Simulation summary

trigonal Zr6C in #162 | DFT-HSE06 | atomic volume 21 A^3/atom
rhombohedral GaBPAs in #160 | PET-OMAD-S (machine-learned potential) | heat of formation 0.0 eV atom⁻¹
rhombohedral MoInO2 in #166 | DFT-HSE06 | DOS near E_F (about ±0.2 eV) 0.294 states/eV per atom | average Fermi velocity 8.174 10⁵ m/s
hexagonal Mg2In2O5 in #194 | HSE06+BSE | median photon energy of the optical transitions 7.301 eV
orthorhombic Mn2Co3Au3 in #47 | SOGGA11 | atomic volume 14 A^3/atom
triclinic Cu4P3S4 in #2, -2.4% (001) biaxial strain | DFT-r2SCAN | atomic volume 18 A^3/atom
tetragonal FeNi5 in #123 | PBEsol+DMFT | largest persistent d-electron local moment in the paramagnet 2.168 μ_B | maximum instantaneous local moment of a d shell 2.568 μ_B
triclinic Hf4CN2 in #1, P1-ordered, unlike-pair fraction 75% | DFT-r2SCAN | density 13.20 g cm⁻³ | mean distance to the closest neighbouring atom 2.228 Å | lattice parameter along the a axis 6.196 Å | cell length b 6.233 Å | cell length c 6.407 Å
tetragonal Hf5Cd4Al in #123 | HISS | DOS near E_F (about ±0.2 eV) 0.668 states/eV per atom
rhombohedral Mg3HgZnTe5 in #160 | vdW-DF-C09 (remark: doubtful: it includes the strain energy of another functional's geometry) | heat of formation -0.6 eV atom⁻¹
tetragonal Sr2ZrPt3Sb4 in #115, +2.4% (001) biaxial strain | LDA+SOC | atomic volume 24 A^3/atom
tetragonal LuScCu2O2Se2 in #99 | DFT-PBEsol | optical extinction coefficient at a wavelength of 193 nm 2.173
Cd2Ta3O8 in C2/m | DFT-r2SCAN | DOS near E_F (about ±0.4 eV) 0.277 states/eV per atom
NbRu3O8 in C2/m, +1% biaxial strain in the (001) plane | DFT-r2SCAN | distance from Nb to its farthest first-shell neighbor 1.998 Å | perpendicular strain ε_⊥ along the (001) normal -1.513 %
rhombohedral CH6F6N3As in #166, under an applied pressure of 1.5 GPa | r2SCAN+D3(BJ) (remark: doubtful: two programs disagree under rVV10) | mean distance to the closest neighbouring atom 1.326 Å | shortest F–X distance (X in the first shell) 1.737 Å | distance from F to its farthest first-shell neighbor 1.739 Å
monoclinic Pd2CoSn4 in #12 | MACE-MPA-0 (machine-learned potential) | heat of formation -0.3 eV atom⁻¹
hexagonal Zr3Rh2Ga4 in #174, under an applied pressure of 4 GPa | DFT-HSE06 | DOS near E_F (about ±0.2 eV) 0.217 states/eV per atom
Ir3Cu in I4/mmm | MACE-MPA-0 (machine-learned potential) | bulk modulus B 315 GPa
NiIn5 in I4/mcm | DFT-r2SCAN | density 7.875 g cm⁻³ | mean distance to the closest neighbouring atom 2.832 Å | lattice parameter along the a axis 7.022 Å | cell length c 10.82 Å | d_min(Ni–any atom) 2.706 Å
cubic UNi4Al in #216, +3% (001) biaxial strain | DFT-PBEsol | E_strained − E_unstrained 15.27 meV atom⁻¹ | ⟨σ_∥⟩ (tension positive) 5.931 GPa
rhombohedral PAt3 in #148 | HSE06+D3(BJ) | average electron effective mass 0.33 m0
rhombohedral Ba4ZrTaRu2O12 in #166, +0.5% (0001) biaxial strain | DFT-PBEsol | calculated VBM–CBM gap 0.0 eV
orthorhombic CoPt2Cu2Al in #42, under an applied pressure of 6 GPa | DFT-r2SCAN (remark: doubtful: the cells may be in different spin or electronic states, so their differences needn't come from the stated change) | magnetic moment 0.3 μ_B/atom
Ta2MoO8 in Cmm2 | HSE06@PBE | calculated E_g^dir 3.235 eV